Simulation summary

ZrSi2 in Cmcm, 0.2 at.% excess Si by PBEsol + transition-state theory with r2SCAN vibrations (remark: the same calculation in r2SCAN missed its lab check on diffusion in compounds; a lower path may exist) → Arrhenius activation energy of the b-axis mass-transport diffusion coefficient of complete formula units (not a tracer coefficient) at 300 °C 5.34 eV, log10[Df.u. (cm² s⁻¹)] for net mass transport, not tracer diffusion, at 100 °C, ∥ b -74.8, log10[Df.u. (cm² s⁻¹)] for net mass transport, not tracer diffusion, at 300 °C, ∥ b -49.6, log10[Df.u. (cm² s⁻¹)] for net mass transport, not tracer diffusion, at 400 °C, ∥ b -42.6
Ru2Al3 in I4/mmm, 0.2 at.% excess Ru by r2SCAN + transition-state theory with r2SCAN vibrations (remark: this method missed its lab check on diffusion in compounds; uses lower magnetic states in which it wasn't relaxed; a lower path may exist) → Ea of the formula-unit net-transport diffusivity (not tracer) at 300 °C, ⊥ c 2.49 eV, log10 of the mass-transport (not tracer) diffusion coefficient of whole formula units in cm²/s at 100 °C in the basal plane -36.7, log10 of the mass-transport (not tracer) diffusion coefficient of whole formula units in cm²/s at 300 °C in the basal plane -24.9, log10 of the mass-transport (not tracer) diffusion coefficient of whole formula units in cm²/s at 400 °C in the basal plane -21.7, in-plane (basal) D0 of the net-transport diffusivity of complete formula units, not tracer 0.0009 cm²/s, diffusional activation volume, net transport of stoichiometric formula units rather than tracer, in-plane (basal) 0.49 atomic volumes
NbSi2 in P6222, No. 180, Nb-rich by 0.2 at.% by PBEsol + transition-state theory with r2SCAN vibrations (remark: the same calculation in r2SCAN missed its lab check on diffusion in compounds; a lower path may exist) → Ea of the formula-unit net-transport diffusivity (not tracer) at 300 °C, ∥ c 2.23 eV, log10 of the mass-transport (not tracer) diffusion coefficient of whole formula units in cm²/s at 100 °C along the c axis -33.1, log10 of the mass-transport (not tracer) diffusion coefficient of whole formula units in cm²/s at 300 °C along the c axis -22.6, log10 of the mass-transport (not tracer) diffusion coefficient of whole formula units in cm²/s at 400 °C along the c axis -19.7
LaAl2 in Fd-3m, No. 227, La-rich by 0.2 at.% by r2SCAN + transition-state theory with r2SCAN vibrations (remark: this method missed its lab check on diffusion in compounds; a lower path may exist) → Ea of the formula-unit net-transport diffusivity (not tracer) at 300 °C 1.72 eV, common logarithm of the net-transport formula-unit diffusivity (not a tracer diffusivity) in cm²/s at 100 °C -27.8, common logarithm of the net-transport formula-unit diffusivity (not a tracer diffusivity) in cm²/s at 300 °C -19.7, common logarithm of the net-transport formula-unit diffusivity (not a tracer diffusivity) in cm²/s at 400 °C -17.4, frequency factor D0 for net diffusion of complete formula units, not tracer diffusion 3e-05 cm²/s, activation volume ΔV* of the net-transport diffusion coefficient of complete formula units (not a tracer coefficient) 0.58 atomic volumes
ZrAl3 in I4/mmm, No. 139, D0_23 structure, 0.2 at.% excess Zr by RPBE + transition-state theory with r2SCAN vibrations (remark: the same calculation in r2SCAN missed its lab check on diffusion in compounds; may not be converged with the cell's size; a lower path may exist) → Ea of the formula-unit net-transport diffusivity (not tracer) at 300 °C, ∥ c 3.09 eV, log10 of the mass-transport (not tracer) diffusion coefficient of whole formula units in cm²/s at 100 °C along the c axis -44.2, log10 of the mass-transport (not tracer) diffusion coefficient of whole formula units in cm²/s at 300 °C along the c axis -29.6, log10 of the mass-transport (not tracer) diffusion coefficient of whole formula units in cm²/s at 400 °C along the c axis -25.6
Al3Ni2 in P-3m1, No. 164, exactly stoichiometric by RPBE + transition-state theory with r2SCAN vibrations (remark: the same calculation in r2SCAN missed its lab check on diffusion in compounds; leaves out a mechanism that could be faster; a lower path may exist) → Ea of the formula-unit net-transport diffusivity (not tracer) at 300 °C, ∥ c 3.45 eV, log10 of the mass-transport (not tracer) diffusion coefficient of whole formula units in cm²/s at 100 °C along the c axis -46.7, log10 of the mass-transport (not tracer) diffusion coefficient of whole formula units in cm²/s at 300 °C along the c axis -30.4, log10 of the mass-transport (not tracer) diffusion coefficient of whole formula units in cm²/s at 400 °C along the c axis -25.9
Pd2Si in P-62m, No. 189, exactly stoichiometric by r2SCAN + transition-state theory with r2SCAN vibrations (remark: this method missed its lab check on diffusion in compounds; the crystal distorts easily, so it may depend on the cell; a lower path may exist) → Ea of the formula-unit net-transport diffusivity (not tracer) at 300 °C, ∥ c 1.70 eV, ΔV* of the net-transport diffusivity of whole formula units (not tracer), along c 0.78 atomic volumes
Al2Cu in I4/mcm, No. 140, Al-rich by 0.2 at.% by r2SCAN + transition-state theory with r2SCAN vibrations (remark: this method missed its lab check on diffusion in compounds; a lower path may exist) → Ea of the formula-unit net-transport diffusivity (not tracer) at 300 °C, ∥ c 1.27 eV, log10 of the mass-transport (not tracer) diffusion coefficient of whole formula units in cm²/s at 100 °C along the c axis -21.7, log10 of the mass-transport (not tracer) diffusion coefficient of whole formula units in cm²/s at 300 °C along the c axis -15.7, log10 of the mass-transport (not tracer) diffusion coefficient of whole formula units in cm²/s at 400 °C along the c axis -14.1, frequency factor D0 for net mass transport of complete formula units along [001], not tracer diffusion 3e-05 cm²/s, ΔV* of the net-transport diffusivity of whole formula units (not tracer), along c 0.34 atomic volumes